A surface Ru atom (bonded to 6 Al and 4 Ru, and to O of the adsorbate; level with the adsorbate-free surface's top heavy atom) beside intact adsorbed CF3COOH on bare RuAl(110) (coverage 1.00 per nm²) was studied in RPBE ΔSCF on r²SCAN+rVV10 geometries (remark: its lab check passed, but had no case like this), where its ΔEB(Ru 3d5/2) relative to the substrate line equals -0.02 eV.